Formula & System & Theory & Remark & log10 of the uptake selectivity for W(110) over AlN (ratio of rates) at 150 °C & log10 of the uptake selectivity for W(110) over AlN (ratio of rates) at 250 °C & log10 of the uptake selectivity for W(110) over AlN (ratio of rates) at 350 °C \\
\hline
bare W(110) versus AlN(0001), with NH2 on three in four of the top Al atoms and NH3 on the rest & initial uptake of tetrakis(dimethylamido)hafnium after the inhibitor bis(dimethylamino)dimethylsilane (100 Pa; a full layer wherever it stays), precursor at 10 Pa & transition-state theory on r²SCAN+rVV10 (no better than guessing on published processes) & this method missed its lab check on sticking probabilities; first steps on ideal surfaces, not a film's selectivity; this approach missed its lab check on selectivity; uptake on W(110) may be too high & -10.6 & -9.0 & -8.0 \\